First-principles data

When NiAl (CsCl structure) Σ3 (112)[11̄0] STGB containing Ni substituted for Al (4.98 at/nm² of solute) is calculated with r2SCAN + Landauer transport (remark: this method missed its lab check on pure metals' clean boundaries; the solute changed the boundary's structure; may not be converged), the specific resistance added to the clean boundary's is 0.203 fΩ m², the specific resistance is 0.494 fΩ m², the mean electron reflection probability is 34.1 % and the Landauer conductance per area is 0.6896 ×10¹⁵ S/m².